Crystal, Space group, System, Functional, Remark, Result
isolated In atom dissolved in a-SiOₓ of composition x = 1.75, -, "charge 0, mean over cells' lowest sites", DD-PBE0 on r2SCAN geometries, not checked against measurements; the glass is a bond-switching model, formation energy with μ_In set to the energy of an isolated In atom -0.08 eV
TiC, Fm-3m, "Be on C's site, rich limits set by the pure elements or spontaneous vacancies, ignoring other compounds", r²SCAN, not checked against measurements, "solution energy of Be under Ti-rich conditions, relative to bulk Be 2.27 eV; solution energy of Be under C-rich conditions, relative to bulk Be 3.07 eV"
TiAlN2, "I41/amd, #141", "Os substituting for Ti (OsTi), an ordered alloy", r²SCAN, not checked against measurements, heat of solution of osmium (references: bulk Os and bulk Ti) 5.13 eV
RhSi, Pnma, "Cl trapped at a vacancy of Si, Cl next to 6 Rh and 2 Si, including the vacancy's formation, Cl taken from HCl with release of H2, removed Si referred to the pure element", r²SCAN, not checked against measurements, dissolution energy neglecting zero-point vibrations 3.90 eV; ZPE-corrected solution energy 3.89 eV
ZrSi2, "Cmcm, #63", "Pt substituting for Si (PtSi), the lowest of the inequivalent sites", r²SCAN, not checked against measurements, heat of solution of platinum (references: bulk Pt and bulk Si) -1.09 eV
interstitially incorporated Mo in amorphous TeO2, -, "charge +5, Fermi level at mid-gap, mean over cells' lowest sites", HSE06 on r2SCAN geometries, not checked against measurements; a learned potential made the glass, formation energy with μ_Mo set to the energy of an isolated Mo atom -6.48 eV
TaSi2, "P6222, #180", Ca substituting for Si (CaSi), optB86b-vdW on r2SCAN geometries, not checked against measurements, heat of solution of calcium (references: bulk Ca and bulk Si) 3.13 eV
IrSi, "Pnma, #62", Sn substituting for Si (SnSi), optB86b-vdW on r2SCAN geometries, not checked against measurements, heat of solution of tin (references: bulk Sn and bulk Si) 1.37 eV
interstitially incorporated Mn in amorphous HfO2, -, "charge +4, Fermi level at mid-gap, mean over cells' lowest sites", r2SCAN+rVV10 on r2SCAN geometries, not checked against measurements; a learned potential made the glass; the glass settled further in some cells, heat of solution relative to bulk Mn 1.26 eV; formation energy with μ_Mn set to the energy of an isolated Mn atom -2.19 eV
NiAl, "Pm-3m, #221", "V_Ni–He complex, He next to 8 Al and 6 Ni, including the vacancy's formation, He taken from He gas, removed Ni referred to the pure element", r2SCAN+rVV10 on rescaled r2SCAN geometries, not checked against measurements, dissolution energy neglecting zero-point vibrations 3.06 eV; zero-point-corrected dissolution energy (zero-point term from r²SCAN) 3.15 eV
interstitial Rh atom in Si-rich hydrogenated amorphous silicon nitride (a-SiN:H) containing 13 at.% H, -, "charge +3, Fermi level at mid-gap, mean over cells' lowest sites", r²SCAN, not checked against measurements; the glass is a bond-switching model, heat of solution relative to bulk Rh 4.49 eV; formation energy with μ_Rh set to the energy of an isolated Rh atom -0.91 eV
VN, "P-6m2, #187", "La substituting for vanadium (La_V), rich limits set by the pure elements or spontaneous vacancies, ignoring other compounds", r²SCAN, not checked against measurements, "solution energy of La under V-rich conditions, relative to bulk La 7.62 eV; solution energy of La under N-rich conditions, relative to bulk La 4.91 eV"